{"formula": "CdMg3Se2Te2", "sg": "R3m", "xc": "hybrid DFT (HSE06)", "volumetric mass density [g/cc]": 4.073, "average nearest-neighbor distance [Å]": 2.655, "a-axis length [Å]": 4.419, "lattice parameter c [Å]": 43.28, "⟨dNN⟩ (Mg site, 4-fold coordination) [Å]": 2.702}
{"formula": "Pb3CdSSe3", "sg": "Imm2", "case": "+2% strain along [100], no Poisson relaxation", "xc": "hybrid DFT (HSE06)", "calculated Eg^dir [eV]": 1.604, "hole conductivity effective mass (directional harmonic mean) [m_0]": 0.242}
{"formula": "Ti4VIn3", "sg": "I4/mmm", "xc": "hybrid DFT (HSE06)", "density of states N(E) averaged over approximately EF ± 0.2 eV [states/eV per atom]": 0.380}
{"formula": "Cu6MgGe", "sg": "Amm2", "xc": "hybrid DFT (HSE06)", "remark": "doubtful: it includes the strain energy of another functional's geometry", "configurational energy (P4/mmm ordering taken as zero) [meV atom⁻¹]": 5.177}
{"formula": "moissanite-6H (SiC)", "case": "shear strain of +5.4% between the [11-20] and [1-100] directions", "xc": "TM", "calculated Eg^dir [eV]": 2.858, "measured": "unstrained SiC (cubic, F-43m): smallest direct gap 6.0 eV (300 K)"}
{"formula": "VSnSe2Te2", "sg": "P2/m", "xc": "r2SCAN+D3(BJ)", "remark": "not the ground state; doubtful: it relaxed to a cell whose proportions differ from the given one's by over 8%", "formation enthalpy [eV/atom]": -0.41}
{"formula": "MgTaRu2", "sg": "P4/mmm", "xc": "DFT (r2SCAN)", "formation enthalpy [eV/atom]": -0.40}
{"formula": "In2Al3P5", "sg": "R3m", "case": "biaxially strained by -0.75% in the (10-10) plane", "xc": "DFT-PBEsol", "electron band mass [m_0]": 0.36}
{"formula": "Hg4Be3Se2Te5", "sg": "R3m", "xc": "SOGGA", "mean atomic volume [Å³/atom]": 27.1}
{"formula": "CTe2", "sg": "Cmce", "xc": "rev-vdW-DF2", "remark": "doubtful: two programs disagree under rev-vdW-DF2", "mean atomic volume [Å³/atom]": 32.3}
{"formula": "baddeleyite-type TiO2", "sg": "P21/c", "case": "+2% axial strain in the [010] direction", "xc": "hybrid DFT (HSE06)", "calculated energy gap [eV]": 3.77, "measured": "unstrained TiO2 (phase not stated): band gap 3.2 eV (pure)"}
{"formula": "Co7Pt", "sg": "Fm-3m", "case": "+3% biaxial strain in the (001) plane", "xc": "DFT (r2SCAN)", "magnetization M [μB/atom]": 1.71}
{"formula": "GaAlBP3", "sg": "Cm", "xc": "DFT-PBEsol", "hole conductivity effective mass (directional harmonic mean) [m_0]": 0.283, "G_Hill [GPa]": 66.02, "E_VRH [GPa]": 163.5, "Voigt-Reuss-Hill Poisson ratio ν_VRH": 0.238, "empirical Vickers hardness estimate [GPa]": 9.969}
{"formula": "RhCu3Al3", "sg": "R3m", "xc": "hybrid DFT (HSE06)", "mean atomic volume [Å³/atom]": 13.6}
{"formula": "2H-PbI2", "sg": "P-3m1", "xc": "DFT (LDA)", "lowest optical-branch frequency at the BZ center (negative for an imaginary mode) [1/cm]": 65.93}
{"formula": "Sb2Se2Te", "sg": "R-3m", "case": "+1% axial strain in the [0001] direction", "xc": "rVV10", "calculated energy gap [eV]": 0.16}
{"formula": "Y6Rh2Al5ZnGe4", "sg": "Amm2", "xc": "SevenNet-l3i5 (machine-learned potential)", "K0 [GPa]": 93}
{"formula": "FeAl2B2", "sg": "P4/mbm", "xc": "hybrid DFT (HSE06)", "density of states N(E) averaged over approximately EF ± 0.2 eV [states/eV per atom]": 0.224, "spin polarization around the Fermi energy [%]": -36.01, "maximum atom-resolved spin moment [μ_B]": 1.782}
{"formula": "YCrGa5", "sg": "P4/mmm", "case": "in the ferromagnetic phase", "xc": "rMS-RPBEl", "formation enthalpy [eV/atom]": -0.34}
{"formula": "Zr8Co3Cu", "sg": "C222", "xc": "DFT (r2SCAN)", "maximum first-shell Zr–neighbour separation r_max [Å]": 3.495}
{"formula": "PbBi2ZrO6", "sg": "R3", "xc": "MACE-MPA-0+D3(BJ) (machine-learned potential)", "formation enthalpy [eV/atom]": -1.98}
{"formula": "HfNbTe4", "sg": "P-3m1", "xc": "DFT (r2SCAN)", "remark": "doubtful: it includes the strain energy of another functional's geometry", "formation enthalpy [eV/atom]": -0.72}
{"formula": "Ca2LiGa3Al4", "sg": "P-4m2", "xc": "WC", "formation enthalpy [eV/atom]": -0.31}
{"formula": "TaIrCo4", "sg": "F-43m", "case": "biaxially strained by +0.75% in the (001) plane", "xc": "DFT (LDA)", "density of states N(E) averaged over approximately EF ± 0.2 eV [states/eV per atom]": 1.770, "spin polarization around the Fermi energy [%]": -49.57, "maximum atom-resolved spin moment [μ_B]": 0.901}